First-principles data

Q: What does PBE0 give for Pb2SeSnTe2 [No. 164] (+2.4% uniaxial deformation along [11-20], cell otherwise fixed)?
A: The theoretical band gap is 1.05 eV.